Calculated properties

Task: estimate the DFT (LDA) result for interstitial H in Cu1 In1 Ni1 Sn1 Zr2 in R3m.
Answer: volume that one added H atom takes up 2.2 Å³ and change of the cell's net moment with one H atom added 0.00 μB

Task: estimate the DFT (r2SCAN) result for interstitial H in orthorhombic SrZrO3 in Pnma.
Answer: volume that one added H atom takes up 5.5 Å³

Task: estimate the DFT (r2SCAN) result for interstitial H in Al3 Fe1 in P42/mnm.
Answer: volume that one added H atom takes up 1.4 Å³ and change of the cell's net moment with one H atom added 1 μB

Q: What does DFT (r2SCAN) give for interstitial H in Sc2 Te3 in Fddd?
A: The volume that one added H atom takes up is -3.6 Å³ and the change of the cell's net moment with one H atom added is 0.00 μB.

Task: estimate the DFT (r2SCAN) result for interstitial H in Al1 Li1 N4 W2 in Pnnm.
Answer: volume that one added H atom takes up 2.6 Å³ and change of the cell's net moment with one H atom added 0.00 μB

Task: estimate the r²SCAN+rVV10 result for interstitial H in Mo3 Na1 Te3 in P63/m.
Answer: volume that one added H atom takes up 2.7 Å³ and change of the cell's net moment with one H atom added 0.00 μB

Q: What does DFT (r2SCAN) give for interstitial H in ZnGa2SnN4 in I-4?
A: The volume that one added H atom takes up is 10.3 Å³ and the change of the cell's net moment with one H atom added is 0.00 μB.

Q: What does DFT (r2SCAN) give for interstitial H in Cu1 Ge2 P3 in Cc?
A: The volume that one added H atom takes up is 12.1 Å³ and the change of the cell's net moment with one H atom added is 0.00 μB.

Q: What does DFT (r2SCAN) give for interstitial H in Al1 Li1 N4 Si1 Sn1 in Pc?
A: The volume that one added H atom takes up is 9.5 Å³ and the change of the cell's net moment with one H atom added is 0.93 μB.

Q: What does DFT (r2SCAN) give for interstitial H in TaIrGe in F-43m?
A: The volume that one added H atom takes up is 2.3 Å³.